Computed values

ordered Hf0.25Ti0.25Zr0.5O2 in P-42m, No. 111 (uniaxial strain ε = -1% along [001]) was studied in PET-OMAD-S (machine-learned potential), where its cell volume per atom equals 11 Å³/atom. Within revPBE, MoRu3 in P3m1, No. 156 is found to have an average DOS within approximately ±0.4 eV of the Fermi level of 0.921 states/eV per atom.